Formula & Case & Method & Remark & ⁶⁷Zn C_Q [MHz] & Quadrupole asymmetry parameter η \\
\hline
amorphous InGaZnO4 of low density (5.53 g/cm³) & Zn atom (bonded to 3 O; to 4 O without the defect; 3.14 Å from the defect) at an O vacancy (charge +2; the missing O was bonded to 2 In and 1 Ga; nearest metals In at 2.4 Å, In at 2.5 Å, Ga at 2.9 Å, Ga at 3.0 Å and Zn at 3.1 Å) & r2SCAN meta-GGA & such values missed their lab check; a learned potential made the glass & 51.8 & 0.66 \\